Formula; Symmetry; Case; Theory; Remark; Quadrupole coupling eQVzz/h of ⁵⁹Co [MHz]
anatase titanium dioxide; I41/amd, tetragonal; Co replacing Ti, charge 0, spin 1/2, about C2v symmetry, nucleus: Co with 6 O at 1.77 to 1.92 Å, part of the defect and with the most spin; r2SCAN on HSE06 geometries; "not checked against measurements; a lower, rearranged state exists"; -131
α-alumina; R-3c, rhombohedral; Co at an interstitial site, charge +2, spin 3/2, about Ci symmetry, nucleus: Co with 6 O at 1.98 to 1.99 Å and 2 Al at 2.25 Å, part of the defect and with the most spin; PBEsol on HSE06 geometries; "not checked against measurements; the sign means little, as η is near 1"; 149